1. Zn6S3Te2Se (space group C2): r2SCAN meta-GGA mean clamped-ion dielectric constant 6.469, long-wavelength refractive index n∞ averaged over polarisation directions 2.543